Compound; Symmetry; Functional; Remark; Energy of mixing from WO3 and MoO3 in the P-421m structure [meV/atom]
ordered Mo0.25W0.75O3; Cm; PET-MAD-S 1.6 (machine-learned potential); doubtful: the cell and its end members may not have kept one structure; 3.274
ordered Mo0.75W0.25O3; Cm; DFT-PBEsol; doubtful: the cell and its end members may not have kept one structure; 1.542